DFT results

Cu2Ga4O7 [C2/m]; r2SCAN+U+rVV10; magnetic moment 0.00 μB/atom
PtZn3 [Pm-3n], (210) surface; r2SCAN meta-GGA; surface energy 1.26 J/m2
Pd6SiAs [Pmc21]; r2SCAN meta-GGA; volume 15.1 Å³/atom
In7SnCAs7S32 [P1], (11-1) surface; r2SCAN+rVV10; surface energy 0.44 J/m2
Zr7N10 [C2/m]; r2SCAN meta-GGA; bulk modulus 133 GPa
BaBeO2 (100) surface [Cmcm]; r2SCAN meta-GGA; surface energy 0.30 J/m2
NaF2 [Pnnm]; HSE06 hybrid DFT; calculated band gap 4.44 eV
tetragonal Ni12P5 (132) surface, no spin; r2SCAN meta-GGA; surface energy 1.59 J/m2
Nb2VS4 (100) surface [Pnnm]; r2SCAN meta-GGA; work function 4.07 eV
LuBiO4 [Pbcm]; HSE06+D3; formation energy -2.08 eV/atom
Ru4Ta3O14 [P42/mnm]; r2SCAN meta-GGA; volume 11.1 Å³/atom
LiIn2GaSb2Te2 [P-4m2]; r2SCAN+rVV10; shear modulus 17 GPa; Young's modulus 45 GPa
Li9Sr8MgGa8Al12Si2N31 [P1]; HSE06 hybrid DFT; calculated band gap 3.45 eV
NiHf(BO3)2 [R-3], neutral O vacancy; r2SCAN+U; change of the net moment by a vacancy 0.00 μB
ScIn3S6 [R3]; HSE06 hybrid DFT; calculated least direct gap 2.43 eV; calculated band gap with spin-orbit coupling 2.30 eV
K2LaSb4O12Cl [R-3]; HSE06 hybrid DFT; calculated band gap 3.70 eV